{"compound": "tetragonal FeCu4Se4", "space_group": "#121", "method": "r2SCAN meta-GGA", "remark": "metallic, and in good metals electrons carry most of the heat", "B/G ratio": 2.67, "compressional wave velocity [km/s]": 4.19, "transverse acoustic velocity [km/s]": 2.09, "average acoustic velocity [km/s]": 2.35, "Debye temperature [K]": 261, "glass limit of κ_lat [W/(m·K)]": 0.65}
{"compound": "orthorhombic Zn3RuY4", "space_group": "#47", "method": "r2SCAN meta-GGA", "remark": "metallic, and in good metals electrons carry most of the heat", "B/G ratio": 1.98, "compressional wave velocity [km/s]": 4.46, "transverse acoustic velocity [km/s]": 2.45, "average acoustic velocity [km/s]": 2.74, "Debye temperature [K]": 291, "glass limit of κ_lat [W/(m·K)]": 0.67}